First-principles data

Formula	Space group	Functional	Remark	ΔHf [eV/atom]
In5Sb3S3	Pmm2	vdW-DF-cx	doubtful: it includes the strain energy of another functional's geometry	-0.22